With DFT (r2SCAN), we obtain for Pd8Cu3 (space group C2/m, #12) an elastic modulus c44 of 80.5 GPa, an elastic modulus c55 of 45.6 GPa, an elastic modulus c66 of 80.3 GPa, an elastic modulus c15 of -23.0 GPa, an elastic modulus c25 of -1.9 GPa and an elastic modulus c35 of 26.4 GPa.
Calculations on VSi (space group P213, #198) with DFT (r2SCAN) yield an elastic modulus c11 of 317 GPa, an elastic modulus c12 of 126 GPa and an elastic modulus c44 of 79.3 GPa.
With DFT (r2SCAN), we obtain for RuCuZn2 (space group P4/mmm, #123) an elastic modulus c11 of 272 GPa, an elastic modulus c12 of 96.6 GPa, an elastic modulus c13 of 152 GPa, an elastic modulus c33 of 220 GPa, an elastic modulus c44 of 125 GPa and an elastic modulus c66 of 64.3 GPa.
With DFT (r2SCAN), we obtain for Sc5NiPd4 (space group P4/mmm, #123) an elastic modulus c11 of 174 GPa, an elastic modulus c12 of 89.9 GPa, an elastic modulus c13 of 95.7 GPa, an elastic modulus c33 of 171 GPa, an elastic modulus c44 of 44.5 GPa and an elastic modulus c66 of 45.1 GPa.
With r2SCAN+U, we obtain for RbVP2O7 (space group P21/c, #14) an elastic modulus c11 of 91.6 GPa, an elastic modulus c12 of 37.1 GPa, an elastic modulus c13 of 30.3 GPa, an elastic modulus c22 of 118 GPa, an elastic modulus c23 of 28.3 GPa and an elastic modulus c33 of 153 GPa.
With r2SCAN+U, we obtain for Fe2P2O7 (space group P-1, #2) an elastic modulus c45 of -9.3 GPa, an elastic modulus c46 of -6.3 GPa and an elastic modulus c56 of -8.5 GPa.
With r2SCAN+U, we obtain for La2ZnVO6 (space group P21/c) an elastic modulus c46 of 2.2 GPa.
With DFT (r2SCAN), we obtain for Gd3CoNi (space group C2/m, #12) an elastic modulus c44 of 27.1 GPa, an elastic modulus c55 of 15.3 GPa, an elastic modulus c66 of 24.6 GPa, an elastic modulus c15 of 8.5 GPa, an elastic modulus c25 of 7.3 GPa and an elastic modulus c35 of 0.1 GPa.
Calculations on C3H4N4 (space group P-1, #2) with r2SCAN+rVV10 yield an elastic modulus c44 of 8.0 GPa, an elastic modulus c55 of 15.3 GPa, an elastic modulus c66 of 15.7 GPa, an elastic modulus c14 of -2.2 GPa, an elastic modulus c15 of -10.8 GPa and an elastic modulus c16 of 2.8 GPa.
With r2SCAN+rVV10, we obtain for C10H14CuN4O12 (space group P-1, #2) an elastic modulus c24 of 3.3 GPa, an elastic modulus c25 of 3.4 GPa, an elastic modulus c26 of 9.5 GPa, an elastic modulus c34 of -4.0 GPa, an elastic modulus c35 of 15.1 GPa and an elastic modulus c36 of 8.6 GPa.
With DFT (r2SCAN), we obtain for Ba2Ag2CuZnF14 (space group C2/c, #15) an elastic modulus c46 of -2.9 GPa.
Calculations on HfPd4Au3 (space group I4/mmm) with DFT (r2SCAN) yield an elastic modulus c11 of 221 GPa, an elastic modulus c12 of 143 GPa, an elastic modulus c13 of 148 GPa, an elastic modulus c33 of 209 GPa, an elastic modulus c44 of 53.6 GPa and an elastic modulus c66 of 68.5 GPa.
With DFT (r2SCAN), we obtain for Ag7Nb(SO4)6 (space group R-3, #148) an elastic modulus c11 of 71.3 GPa, an elastic modulus c12 of 41.1 GPa, an elastic modulus c13 of 38.5 GPa, an elastic modulus c33 of 52.6 GPa, an elastic modulus c44 of 17.1 GPa and an elastic modulus c14 of -5.5 GPa.
Calculations on C9H16O5Si2 (space group C2/c, #15) with r2SCAN+rVV10 yield an elastic modulus c11 of 24.4 GPa, an elastic modulus c12 of 4.9 GPa, an elastic modulus c13 of 7.8 GPa, an elastic modulus c22 of 31.5 GPa, an elastic modulus c23 of -0.1 GPa and an elastic modulus c33 of 30.1 GPa.
Calculations on Rh3AuGe4 (space group Pm, #6) with DFT (r2SCAN) yield an elastic modulus c44 of 78.8 GPa, an elastic modulus c55 of 88.4 GPa, an elastic modulus c66 of 81.5 GPa, an elastic modulus c15 of 2.7 GPa, an elastic modulus c25 of -1.6 GPa and an elastic modulus c35 of 4.6 GPa.
Calculations on CaBiO3 (space group R3) with DFT (r2SCAN) yield an elastic modulus c11 of 178 GPa, an elastic modulus c12 of 94.2 GPa, an elastic modulus c13 of 62.9 GPa, an elastic modulus c33 of 119 GPa, an elastic modulus c44 of 50.3 GPa and an elastic modulus c14 of -3.0 GPa.